crystal & space group & system & method & remark & result \\
\hline
CsNa2CuS2 & No. 107 & V_S (q = 0) defect (site 2 of 2), 30 atoms per supercell, pure elements as reference & AM05 & doubtful: it includes the strain energy of another functional's geometry & defect formation energy 3.9 eV \\
Mg15Y & No. 187 & - & r²SCAN+SOC & - & density of states within about 0.4 eV of the Fermi level 0.454 states/eV per atom \\
Hf2TiTe9 & P-1 & - & HSE06+D3(BJ) & - & density of states within about 0.4 eV of the Fermi level 0.259 states/eV per atom \\
rock-salt cerium nitride (110) & - & 5.3 Å thin film & r2SCAN & - & surface energy 2.0 J/m2 \\
ZrV2B2 & I4/mmm & Nb substituting for V, 1 in 10 & N12 & - & substitution energy 0.7 eV \\
YTiPt & No. 189 & - & r2SCAN & - & energy of formation -0.9 eV/atom \\
Hf2GaC & No. 160 & Hf_Ga (q = 0) defect, periodic cell with 28 atoms & HSE06 & - & density of states within about 0.4 eV of the Fermi level 0.372 states/eV per atom \\
La3Pt3InGaSn & Pm & - & HSE06 & - & theoretical band gap 0.0 eV \\
cubic perovskite BaMoO3 & No. 221 & La_Ba defect, site fraction 1/8 & PET-OMAD-S (machine-learned potential) & - & substitution energy 1.4 eV \\
BaCaSn & No. 62 & - & r2SCAN & - & energy of formation -0.8 eV/atom \\
BaLaCuS3 (010) & No. 11 & 6.1 Å thin film & HSE06 & - & ionization energy 4.5 eV \\
Mg2Zn4SSe5 & No. 156 & Zn_Mg (q = 0) defect (site 1 of 2), 48 atoms per supercell, pure elements as reference & PBEsol & - & defect formation energy 1.1 eV \\
MgCd2Zn2Se5 & R3m & neutral Cd vacancy (site 1 of 2), 40-atom cell, from the pure elements & LDA & doubtful: it includes the strain energy of another functional's geometry & defect formation energy 3.3 eV \\
Nb3CN2 & No. 155 & Ta_Nb defect (site 1 of 2), site fraction 1/24 & r2SCAN & - & lattice constant a 5.219 Å; lattice constant c 16.49 Å; mean distance from the doped site to its 6 nearest neighbours 2.204 Å; change in volume per atom -0.029 % \\
DyAl3 & - & film with its surfaces parallel to the (111) planes, approximately 7 Å thick, with Sc on the outermost Dy sites & PBEsol & doubtful & spin polarisation near the Fermi level -45.92 % \\
L12 AlCu3 & - & - & WC & - & density of states within about 0.4 eV of the Fermi level 0.298 states/eV per atom \\